At the r2SCAN+rVV10 level, the neutral Te vacancy (VTe) in Sc$_{2}$InTe$_{4}$ in No. 63 shows a total magnetic moment change ΔM upon vacancy formation of 0.00 μ_B.